Computed values

Within r²SCAN, Sn2PtRhLa in No. 129 is found to have a Pt 5d orbital occupancy per atom of 9.0, a centre of gravity of the occupied Pt 5d states with respect to the Fermi energy of -3.79 eV, a Sn 5s orbital occupancy per atom of 1.3, a centre of gravity of the occupied Sn 5s states with respect to the Fermi energy of -8.02 eV, a Sn 5p orbital occupancy per atom of 2.7 and a centre of gravity of the occupied Sn 5p states with respect to the Fermi energy of -3.36 eV. Within r²SCAN, Ga3Zn4Ag in No. 12 is found to have an Ag 4d orbital occupancy per atom of 9.7, a centre of gravity of the occupied Ag 4d states with respect to the Fermi energy of -5.54 eV, a Zn 3d orbital occupancy per atom of 10, a centre of gravity of the occupied Zn 3d states with respect to the Fermi energy of -7.86 eV, a Ga 4s orbital occupancy per atom of 1.4 and a centre of gravity of the occupied Ga 4s states with respect to the Fermi energy of -6.39 eV. In2Zn2Pd3 in No. 12 was studied in r²SCAN, where its In 5p orbital occupancy per atom equals 2.4 and its centre of gravity of the occupied In 5p states with respect to the Fermi energy equals -3.72 eV. Within r²SCAN+rVV10, Bi2PdNaCs in No. 63 is found to have a Bi 6p orbital occupancy per atom of 3.7 and a centroid of the occupied Bi 6p PDOS (E_VBM = 0) of -1.86 eV. bismuth magnesium titanate (Bi2MgTiO6) in No. 99 was studied in r²SCAN, where its O 2p orbital occupancy per atom equals 5.0 and its centroid of the occupied O 2p PDOS (E_VBM = 0) equals -3.08 eV. Within r²SCAN, Ga8Rh3La3 in No. 71 is found to have a Ga 4s orbital occupancy per atom of 1.0, a centre of gravity of the occupied Ga 4s states with respect to the Fermi energy of -6.60 eV, a Ga 4p orbital occupancy per atom of 2.1 and a centre of gravity of the occupied Ga 4p states with respect to the Fermi energy of -3.03 eV. Within r²SCAN, V12Au3Al in Pmmm is found to have a V 3d orbital occupancy per atom of 4.0, a centre of gravity of the occupied V 3d states with respect to the Fermi energy of -1.47 eV, an Au 5d orbital occupancy per atom of 9.4, a centre of gravity of the occupied Au 5d states with respect to the Fermi energy of -5.94 eV, an Al 3p orbital occupancy per atom of 2.7 and a centre of gravity of the occupied Al 3p states with respect to the Fermi energy of -2.75 eV. Cu2RbH3 in No. 63 was studied in r²SCAN, where its Rb 4p orbital occupancy per atom equals 6.0, its centroid of the occupied Rb 4p PDOS (E_VBM = 0) equals -11.55 eV, its Cu 3d orbital occupancy per atom equals 9.8, its centroid of the occupied Cu 3d PDOS (E_VBM = 0) equals -2.20 eV, its H 1s orbital occupancy per atom equals 1.4 and its centroid of the occupied H 1s PDOS (E_VBM = 0) equals -4.48 eV.